Relaxed structures from a DFT study of the aqueous equilibrium [Ru(C3H4N2)2(H2O)4]³⁺ ⇌ [Ru(C3H4N2)2(OH)(H2O)3]²⁺ + H⁺; ligand, in any protonation state: imidazole

They can include metastable forms and fragments. Learned potentials proposed many of the starting structures.

A dissolved species (6 C, 15 H, 4 N, 4 O and 1 Ru atoms, charge +2, doublet), relaxed in B3LYP-D4 in a continuum of water:
30
pbc="F F F"
Ru -0.826 0.312 0.579
C 0.208 -3.613 -0.521
C -0.703 -2.62 -0.279
N -0.014 -1.481 0.105
C 1.286 -1.778 0.095
N 1.446 -3.059 -0.276
H 0.087 -4.644 -0.842
H -1.787 -2.636 -0.357
H 2.1 -1.106 0.352
C 2.168 1.982 -1.878
C 1.112 1.138 -1.65
N 0.695 1.303 -0.34
C 1.482 2.222 0.214
N 2.38 2.65 -0.694
H 2.774 2.159 -2.761
H 0.63 0.433 -2.321
H 1.426 2.579 1.239
O -1.909 0.24 -1.255
O 0.116 0.434 2.252
O -1.807 2.177 0.921
O -2.478 -0.702 1.527
H -0.192 -0.259 2.861
H -2.784 -0.181 -1.216
H -2.372 2.213 1.711
H -2.235 -1.489 2.043
H -2.974 -0.136 2.143
H 3.095 3.355 -0.523
H -1.242 2.967 0.96
H -2.025 1.079 -1.732
H 2.343 -3.537 -0.357

A dissolved species (6 C, 15 H, 4 N, 4 O and 1 Ru atoms, charge +2, doublet), relaxed in B3LYP-D4 in a continuum of water:
30
pbc="F F F"
Ru -0.724 0.354 0.701
C 1.237 -3.191 -0.471
C 1.22 -1.921 0.045
N -0.086 -1.46 0.034
C -0.842 -2.431 -0.479
N -0.067 -3.486 -0.793
H 2.049 -3.895 -0.635
H 2.041 -1.313 0.414
H -1.918 -2.392 -0.631
C 2.316 2.741 -0.962
C 1.456 2.4 0.048
N 0.731 1.292 -0.355
C 1.142 0.969 -1.581
N 2.095 1.831 -1.972
H 3.052 3.536 -1.048
H 1.314 2.858 1.023
H 0.771 0.147 -2.188
O -2.009 0.604 -0.984
O 0.367 0.241 2.278
O -1.415 2.282 1.406
O -2.372 -0.563 1.684
H 0.712 -0.655 2.425
H -2.574 1.395 -0.976
H -2.303 2.252 1.8
H -2.246 -1.482 1.977
H -2.695 -0.077 2.462
H 2.571 1.807 -2.873
H -0.844 2.654 2.1
H -2.578 -0.137 -1.252
H -0.403 -4.358 -1.2

A dissolved species (6 C, 15 H, 4 N, 4 O and 1 Ru atoms, charge +2, doublet), relaxed in B3LYP-D4 in a continuum of water:
30
pbc="F F F"
Ru -0.714 0.442 0.668
C 0.594 0.889 -3.318
C 0.109 0.146 -2.273
N -0.039 0.978 -1.176
C 0.35 2.196 -1.547
N 0.736 2.17 -2.837
H 0.846 0.621 -4.34
H -0.138 -0.91 -2.229
H 0.363 3.083 -0.919
C 1.657 -2.977 1.258
C 0.488 -2.273 1.377
N 0.67 -1.028 0.796
C 1.921 -0.979 0.337
N 2.538 -2.141 0.607
H 1.934 -3.979 1.572
H -0.458 -2.566 1.822
H 2.386 -0.138 -0.168
O -2.307 1.844 0.49
O -2.045 -0.971 -0.214
O 0.445 1.766 1.45
O -1.479 -0.04 2.63
H 0.547 1.614 2.404
H -2.664 -1.419 0.386
H -2.14 -0.753 2.631
H -2.137 2.642 -0.039
H 3.504 -2.359 0.366
H 1.074 2.974 -3.363
H -2.672 2.154 1.336
H -2.568 -0.668 -0.976
H -0.802 -0.319 3.27

A dissolved species (6 C, 15 H, 4 N, 4 O and 1 Ru atoms, charge +2, doublet), relaxed in B3LYP-D4 in a continuum of water:
30
pbc="F F F"
Ru -0.759 0.365 0.661
C 1.414 -3.138 -0.247
C 1.318 -1.837 0.176
N -0.011 -1.453 0.12
C -0.704 -2.5 -0.326
N 0.133 -3.529 -0.557
H 2.266 -3.803 -0.355
H 2.1 -1.158 0.504
H -1.779 -2.535 -0.485
C 2.119 1.839 -2.034
C 1.163 0.933 -1.658
N 0.689 1.297 -0.408
C 1.344 2.396 -0.035
N 2.216 2.741 -0.997
H 2.727 1.918 -2.93
H 0.784 0.064 -2.187
H 1.213 2.934 0.9
O -1.989 0.476 -1.079
O 0.26 0.381 2.288
O -1.519 2.297 1.263
O -2.416 -0.55 1.63
H 0.746 -0.446 2.435
H -2.711 1.126 -1.047
H -2.473 2.411 1.117
H -2.276 -1.439 1.999
H -2.798 -0.019 2.35
H 2.844 3.542 -0.956
H -1.38 2.473 2.209
H -2.371 -0.339 -1.447
H -0.148 -4.445 -0.904

A dissolved species with 12 outer waters (6 C, 39 H, 4 N, 16 O and 1 Ru atoms, charge +2, doublet), relaxed in B3LYP-D4 in a continuum of water:
66
pbc="F F F"
Ru -0.007 -0.365 0.281
C 0.983 -4.271 -0.913
C 0.083 -3.296 -0.571
N 0.786 -2.134 -0.304
C 2.081 -2.406 -0.482
N 2.229 -3.689 -0.845
H 0.845 -5.312 -1.195
H -0.999 -3.34 -0.502
H 2.901 -1.707 -0.342
C 2.613 1.467 -2.474
C 1.723 0.489 -2.108
N 1.342 0.716 -0.797
C 1.986 1.806 -0.385
N 2.762 2.282 -1.376
H 3.142 1.647 -3.406
H 1.334 -0.347 -2.682
H 1.907 2.254 0.601
O -1.297 -0.411 -1.338
O 1.17 -0.279 1.861
O -0.917 1.472 0.875
O -1.492 -1.467 1.385
H 0.976 -1.031 2.452
H -2.252 -0.629 -1.153
H -1.735 1.226 1.394
H -1.047 -1.99 2.095
H -2.116 -0.845 1.829
H 3.37 3.119 -1.312
H -0.344 1.94 1.534
H -1.313 0.343 -1.985
H 3.135 -4.155 -1.045
O 0.623 2.06 2.99
H 0.978 1.174 2.694
H 1.381 2.658 3.066
O -1.853 2.1 4.291
H -1.786 1.703 5.173
H -0.936 2.092 3.933
O 0.192 -2.723 3.098
H 0 -2.958 4.019
H 0.557 -3.53 2.7
O -3.927 -0.697 -1.034
H -4.343 -1.468 -0.619
H -4.232 0.097 -0.524
O -1.771 1.517 -3.137
H -2.583 1.072 -3.494
H -1.207 1.726 -3.896
O -3.002 0.613 2.302
H -2.783 1.162 3.094
H -3.713 1.053 1.786
O -4.5 1.638 0.24
H -3.837 2.223 -0.215
H -5.363 2.066 0.132
O 4.456 4.553 -1.258
H 5.075 4.539 -0.51
H 3.979 5.393 -1.16
O -2.438 3.021 -0.894
H -1.791 2.598 -0.291
H -2.236 2.611 -1.764
O -4.073 0.178 -3.671
H -4.008 -0.557 -4.301
H -4.112 -0.247 -2.783
O 3.863 -0.071 1.578
H 4.233 -0.702 2.211
H 2.88 -0.164 1.675
O 4.718 -4.901 -1.404
H 4.941 -5.643 -0.819
H 4.768 -5.273 -2.298
